r2SCAN predicts that Al-Hf-Si-O-N glass (cation ratio Al:Hf:Si = 82:12:6, N/(N+O) = 0.25) (remark: a learned potential made the glass) has a static relative permittivity ε$_{r}$ of 10.2.
r²SCAN+rVV10 gives As–Sb–Te glass (12 at.% As, 31 at.% Sb and 57 at.% Te) (remark: a learned potential made the glass) a density of 5.747 g cm⁻³, a Young's modulus (Y) of 20.6 GPa, a CN_avg of 2.63, a bond length (mean) of 2.828 Å and an E$_{form}$ of 0.0345 eV per atom.
r²SCAN+rVV10 gives ZrTaO$_{x}$ glass (Zr:Ta = 65:35) (remark: a learned potential made the glass) a density of 6.489 g cm⁻³, a Young's modulus (Y) of 127 GPa, a ⟨CN_cation⟩ of 6.33, a bond length (mean) of 2.089 Å and an E$_{form}$ of -3.42 eV per atom.
a learned potential gives silicon scandium magnesium oxide glass (Sc/(Si+Sc+Mg) = 0.14, Mg/(Si+Sc+Mg) = 0.1) a density of 2.421 g cm⁻³, an atomic density (N) of 69.53 atoms/nm³ and a ⟨CN_cation⟩ of 4.227.
r²SCAN with HSE06's shift predicts that InSnZnGaO$_{x}$ glass (In:Sn:Zn:Ga = 62:13:13:12) (remark: a learned potential made the glass) has a refractive index at a wavelength of 633 nm of 2.099.
r2SCAN predicts that silicon zinc oxide glass (Zn/(Si+Zn) = 0.07) (remark: a learned potential made the glass) has a static relative permittivity ε$_{r}$ of 4.16.
r²SCAN with HSE06's shift gives Ge–Si–Sb–Te glass (22 at.% Ge, 20 at.% Si, 28 at.% Sb and 30 at.% Te) (remark: a learned potential made the glass) a refractive index at a wavelength of 1550 nm of 4.571.
r2SCAN predicts that Si-Sr-Mg-O-N glass (cation ratio Si:Sr:Mg = 79:16:5, N/(N+O) = 0.54) (remark: a learned potential made the glass) has a static relative permittivity ε$_{r}$ of 8.71.
r2SCAN predicts that Hf-Si-La-O-N glass (cation ratio Hf:Si:La = 44:31:25, N/(N+O) = 0.23) (remark: a learned potential made the glass) has a static relative permittivity ε$_{r}$ of 17.4.
r²SCAN with HSE06's shift predicts that TaTiO$_{x}$ glass (Ta:Ti = 72:28) (remark: a learned potential made the glass) has a calculated Tauc-plot optical bandgap of 4.43 eV and a refractive index at a wavelength of 633 nm of 2.162.
r²SCAN with HSE06's shift predicts that Sb–Te glass (19 at.% Sb and 81 at.% Te) (remark: a learned potential made the glass; this method failed a lab check: Tauc gap, between like materials) has a calculated Tauc-plot optical bandgap of 0.599 eV.
r2SCAN gives HfLaO$_{x}$ glass (Hf:La = 50:50) (remark: a learned potential made the glass) a static relative permittivity ε$_{r}$ of 21.7.
r2SCAN gives AlYHfO$_{x}$ glass (Al:Y:Hf = 57:33:10) (remark: a learned potential made the glass) a static relative permittivity ε$_{r}$ of 12.5.
r²SCAN with HSE06's shift gives Ga–Ge–Se glass (19 at.% Ga, 47 at.% Ge and 34 at.% Se) (remark: a learned potential made the glass) a refractive index at a wavelength of 1550 nm of 3.768.
r²SCAN with HSE06's shift predicts that Ge–Sb–Te–Se glass (18 at.% Ge, 13 at.% Sb, 18 at.% Te and 51 at.% Se) (remark: a learned potential made the glass) has a refractive index at a wavelength of 1550 nm of 2.975.
r²SCAN+rVV10 gives Ge–Sb–Te–Se glass (29 at.% Ge, 30 at.% Sb, 22 at.% Te and 19 at.% Se) (remark: a learned potential made the glass) a density of 5.515 g cm⁻³, a Young's modulus (Y) of 29.7 GPa, a CN_avg of 2.95, a bond length (mean) of 2.683 Å and an E$_{form}$ of 0.00561 eV per atom.
r²SCAN+rVV10 gives AlHfTiO$_{x}$ glass (Al:Hf:Ti = 58:23:19) (remark: a learned potential made the glass) a density of 5.176 g cm⁻³, a Young's modulus (Y) of 154 GPa, a ⟨CN_cation⟩ of 5.34, a bond length (mean) of 1.928 Å and an E$_{form}$ of -3.35 eV per atom.
r²SCAN+rVV10 predicts that Ge–As–Sb–Te glass (16 at.% Ge, 15 at.% As, 18 at.% Sb and 51 at.% Te) (remark: a learned potential made the glass) has a density of 5.584 g cm⁻³, a Young's modulus (Y) of 23.6 GPa, a CN_avg of 2.72, a bond length (mean) of 2.730 Å and an E$_{form}$ of 0.0469 eV per atom.
r²SCAN+rVV10 predicts that Al-Si-O-N glass (cation ratio Al:Si = 51:49, N/(N+O) = 0.13) (remark: a learned potential made the glass) has a density of 2.767 g cm⁻³, a Young's modulus (Y) of 122 GPa, a ⟨CN_cation⟩ of 4.17, a bond length (mean) of 1.730 Å and an E$_{form}$ of -2.78 eV per atom.
r2SCAN gives Si–As–Se glass (23 at.% Si, 10 at.% As and 67 at.% Se) (remark: a learned potential made the glass) a static relative permittivity ε$_{r}$ of 6.60.
r²SCAN with HSE06's shift gives Ge–P–Se glass (15 at.% Ge, 12 at.% P and 73 at.% Se) (remark: a learned potential made the glass; this method failed a lab check: Tauc gap, between like materials) a calculated Tauc-plot optical bandgap of 1.57 eV.
r²SCAN+rVV10 predicts that tantalum aluminum oxide glass (Al/(Ta+Al) = 0.1) (remark: a learned potential made the glass) has a density of 7.099 g cm⁻³, a Young's modulus (Y) of 94.0 GPa, a ⟨CN_cation⟩ of 5.52, a bond length (mean) of 1.944 Å and an E$_{form}$ of -3.03 eV per atom.
r2SCAN predicts that amorphous B54Si32Zn14 oxide (remark: a learned potential made the glass) has a static relative permittivity ε$_{r}$ of 4.79.
r²SCAN with HSE06's shift gives amorphous Si16Se84 (remark: a learned potential made the glass) a refractive index at a wavelength of 1550 nm of 2.346.
r²SCAN with HSE06's shift predicts that amorphous Hf95Al5 oxynitride with 15% N (remark: a learned potential made the glass) has a calculated Tauc-plot optical bandgap of 4.35 eV and a refractive index at a wavelength of 633 nm of 2.198.
r²SCAN+rVV10 predicts that silicon zirconium oxide glass (Si$_{0.92}$Zr$_{0.08}$O$_{2}$) (remark: a learned potential made the glass) has a density of 2.435 g cm⁻³, a Young's modulus (Y) of 65.6 GPa, a ⟨CN_cation⟩ of 4.07, a bond length (mean) of 1.655 Å and an E$_{form}$ of -3.01 eV per atom.
r2SCAN predicts that amorphous Ta68La32 oxide (remark: a learned potential made the glass) has a static relative permittivity ε$_{r}$ of 18.9.
r²SCAN with HSE06's shift gives Si-Al-O-N glass (cation ratio Si:Al = 78:22, N/(N+O) = 0.76) (remark: a learned potential made the glass) a calculated Tauc-plot optical bandgap of 4.68 eV and a refractive index at a wavelength of 633 nm of 1.942.
r²SCAN+rVV10 predicts that amorphous Al50Ta50 oxide (remark: a learned potential made the glass) has a density of 5.918 g cm⁻³, a Young's modulus (Y) of 109 GPa, a ⟨CN_cation⟩ of 5.09, a bond length (mean) of 1.894 Å and an E$_{form}$ of -3.09 eV per atom.
r2SCAN gives SiAlTiO$_{x}$ glass (Si:Al:Ti = 50:25:25) (remark: a learned potential made the glass) a static relative permittivity ε$_{r}$ of 6.74.
r²SCAN+rVV10 gives Hf-Al-O-N glass (cation ratio Hf:Al = 75:25, N/(N+O) = 0.28) (remark: a learned potential made the glass) a density of 8.575 g cm⁻³, a Young's modulus (Y) of 159 GPa, a ⟨CN_cation⟩ of 5.69, a bond length (mean) of 2.069 Å and an E$_{form}$ of -3.01 eV per atom.
r²SCAN+rVV10 predicts that B$_{0.147}$C$_{0.853}$:H glass (32 at.% H, ρ = 2.536 g/cm³) (remark: a learned potential made the glass) has a Young's modulus (Y) of 397 GPa, a CN_avg of 3.81, a bond length (mean) of 1.532 Å, an E$_{form}$ of 0.330 eV per atom and a hydrostatic stress (compression positive) of 23 GPa.